DFT (r2SCAN) gives an O atom (bonded to 1 In, 2 Ga and 1 Zn; 3.50 Å from the defect) at interstitial H (charge -1; as a hydroxyl; nearest metals Ga at 2.3 Å, Zn at 2.5 Å, Zn at 2.6 Å, In at 3.0 Å and Zn at 3.1 Å) in a-InGaZnO4 (cooling rate 3 K/ps) (remark: not checked against measurements; a learned potential made the glass; it may ionize in a larger cell; metals trap two of the electrons, and in HSE06 such forms are almost never as stable as charge +1; without the cell's charged background, about 0.2 eV higher per unit of positive charge; with the core hole its sign may differ) an initial-state oxygen 1s core-electron binding energy minus its mean value in the film without defects of 0.17 eV and an O 1s binding energy shift in the initial-state approximation, relative to the same atom without the defect of -0.17 eV.